DFT results

According to PBEsol+DMFT at 600 K with no U on the anions, MnCl3 in C2/m (double counting: following, kelvin: 600) has a magnetic-ion PDOS normalized to the total DOS at the poorer DMFT gap edge (0 when the gap is absent or determined by a wide band) of 41 %.